Computed values

- Zn2P2O7 (zinc pyrophosphate) in P2_1/c, no. 14: SCAN hole mass (harmonic mean over directions) 1.419 m_e
- Cd2As3I in C2/c, no. 15: r2SCAN hole mass (harmonic mean over directions) 0.544 m_e
- K2InH5 in P4/mmm, no. 123: PBEsol hole mass (harmonic mean over directions) 0.644 m_e, shear modulus (Hill average) 10.74 GPa, Young's modulus (Hill average) 26.87 GPa, elastic constant C11 34.43 GPa, elastic constant C12 1.26 GPa
- HfSeCl2 in R3m, no. 160: r2SCAN hole mass (harmonic mean over directions) 0.688 m_e
- Ag2VPO6 in C2/m, no. 12, (100) in-plane biaxial strain of +2%, no out-of-plane cell relaxation: PBEsol hole mass (harmonic mean over directions) 2.437 m_e, energy relative to the unstrained cell 5.704 meV/atom, mean in-plane stress, positive in tension 4.044 GPa
- C18H8S4 in P21/c: SCC-DFTB+LJ (tight binding) hole mass (harmonic mean over directions) 3.653 m_e
- K2RuH6 in P-3m1, no. 164: rSCAN (remark: doubtful) hole mass (harmonic mean over directions) 8.436 m_e
- GdAgOSe in P4/nmm, no. 129: HLE17 hole mass (harmonic mean over directions) 0.551 m_e, largest spin moment on one atom 6.614 μB